DFT results

r2SCAN run on MoAlSi in P3_212, #153, (0001) surface, 11.0-Å-thick slab finished: density of states N(E) averaged over approximately EF ± 0.2 eV = 0.580 states/eV per atom
revPBE run on TiNiSi2 in Pmn2_1, #31, (100) surface, 7.6-Å-thick slab finished: density of states N(E) averaged over approximately EF ± 0.2 eV = 0.459 states/eV per atom
revPBE run on AgAuSn in I4mm, #107 finished: density of states N(E) averaged over approximately EF ± 0.2 eV = 0.296 states/eV per atom
LDA (VWN) run on Hf2MnCo in P4/mmm, #123 finished: density of states N(E) averaged over approximately EF ± 0.2 eV = 0.574 states/eV per atom, Fermi velocity averaged over the Fermi surface = 2.741 10⁵ m/s
LDA run on PtPd3Ni2Si3 in Amm2, #38, (010) surface, 21.1-Å-thick slab finished: density of states N(E) averaged over approximately EF ± 0.2 eV = 0.260 states/eV per atom
PW91 run on HfTaNbC3 in I4mm, #107 finished: density of states N(E) averaged over approximately EF ± 0.2 eV = 0.322 states/eV per atom
r2SCAN run on MnP-type palladium monosilicide in Pnma, #62 finished: density of states N(E) averaged over approximately EF ± 0.2 eV = 0.262 states/eV per atom
PW91 run on ZrV2CN2 in P3m1, #156, (11-20) surface, 4.5-Å-thick slab finished: density of states N(E) averaged over approximately EF ± 0.2 eV = 0.645 states/eV per atom
PBE run on AgCuAl in I4mm, #107, (100) surface, 11.0-Å-thick slab (remark: doubtful) finished: density of states N(E) averaged over approximately EF ± 0.2 eV = 0.301 states/eV per atom
PBE run on SnSb in I-4m2, (100) surface, 6.1 Å film finished: density of states N(E) averaged over approximately EF ± 0.2 eV = 0.508 states/eV per atom
r2SCAN run on Ni2GeSi in P21, (001) surface, 9.2 Å film finished: density of states N(E) averaged over approximately EF ± 0.2 eV = 0.280 states/eV per atom
r2SCAN+D3(BJ) run on B32 lithium aluminide finished: density of states N(E) averaged over approximately EF ± 0.2 eV = 0.132 states/eV per atom